When CsSrI3 in Cmcm is calculated with rev-vdW-DF2, the volume is 46 A^3/atom. We ran r²SCAN+U on Sr2MnSbO6 in C2/m and found that its total magnetic moment per atom is 0.4 μ_B/atom.